* low-density SiO₂ glass, reaction Si-O + HCl → Si-Cl + H-O of one molecule with one Si-O bond, attack at the Si of one SiO4 unit, 1.62 Å bond taken as typical, leaving O shared by 2 Si with a bridging angle of 123°: PBE0-D3(BJ) on r2SCAN+rVV10 geometries (remark: not checked against measurements; the glass is a bond-switching model) relative energy ΔE of the reactant complex (free gas + empty glass = 0) -0.36 eV
* m-hafnium oxide, Sc-Y pair (Sc_Hf–Y_Hf), charge -1, spin 1/2, about C1 symmetry, nucleus: O with 2 Hf at 2.03 to 2.12 Å and 1 Sc at 2.06 Å, 2.8 Å from the atom with the most spin: HSE (remark: this charge is never the stable one) ¹⁷O HFC principal value Aii (lowest in magnitude) 0.11 MHz, ¹⁷O HFC principal value Aii (second largest in magnitude) -0.24 MHz, ¹⁷O principal hyperfine coupling constant (largest in magnitude) -23.0 MHz, core-polarisation term of the isotropic ¹⁷O HFCC 6.36 MHz
* Si(110) covered with hydrogen except at the reacting site, band of the Si-H stretch of SiH bonded to Ge and two Si (one mode per cell) beside the reacting site before the step SiH4(g) → SiH3* + H* (at two bonded surface atoms (bare Ge and bare Ge)), 1.3 nm² per periodic cell: r2SCAN+rVV10 harm. freq. 2129 cm⁻¹, anharmonic wavenumber ν̃_anh (Morse approximation) 2048 cm⁻¹, vibrational wavenumber in the harmonic approximation with hydrogen exchanged for deuterium 1531 cm⁻¹
* molybdenum (110) with 0.5 monolayer of adsorbed oxygen in threefold hollow sites, forming a (2×1) superstructure, one impact of a neutral 50 eV Ar atom, incident at 55° from the normal, on a line that passes 1.28 Å from O 1.1 Å above the top and 1.56 Å from Mo at the top, slab at 0 K, depths below the host's highest atom, negative above it: r2SCAN molecular dynamics (remark: one trajectory, not a mean) ΔE_pot(t = 26.8 fs) 5.74 eV, ΔE_pot(t = 31.5 fs) 7.16 eV, ΔE_pot(t = 50.7 fs) 11.85 eV, ΔE_pot(t = 61.7 fs) 16.52 eV, ΔE_pot(t = 80.2 fs) 12.31 eV, ΔE_pot(t = 104 fs) 13.91 eV
* interstitial O near the interface of amorphous Al2O3 on β-Ga2O3(-201), 0.7 Å into the β-Ga2O3 from interface 1, bonded to 1 Al + 1 Ga + 1 O at charge +1, bonded to 3 Al at charge -2: TASK (remark: one site in one model; the defect moves or rebonds away from this site; its depth differs with its charge; the same calculation in HSE06 missed its lab check) effective electron correlation energy, U_eff, of the defect in charge state 0 1.69 eV, effective electron correlation energy, U_eff, of the defect in charge state -1 0.03 eV